According to DFT (PBEsol), the (001) surface of MgPb (space group Pmma) (5.3 Å film) has a γ_surf of 0.48 J m-2.
According to DFT (PBE), a (110)-oriented surface of orthorhombic tridymite (SiO2) (space group C2221) (4.4 Å film) has a γ_surf of 0.55 J m-2. In the lab, SiO2 (amorphous) shows a mean surface energy of 0.27 J/m² (surface enthalpy).
At the PET-MAD-S 1.6 (machine-learned potential) level, a (11-20)-oriented surface of LiAlS2 (space group P3m1) (9.4 Å film) shows a γ_surf of 0.34 J m-2.
According to DFT-LDA, a (0001)-oriented surface of hcp Cu (16.6 Å film) has a γ_surf of 2.17 J m-2. In the lab, Cu (Fm-3m) shows a mean surface energy of 1.67 J/m² (near melting point).